Simulation summary

According to MACE-MPA-0 (machine-learned potential), Ta₂Mo₃IrAl₂ [#99] has a lowest zone-center optical phonon frequency (negative if imaginary) of 52.51 cm^-1.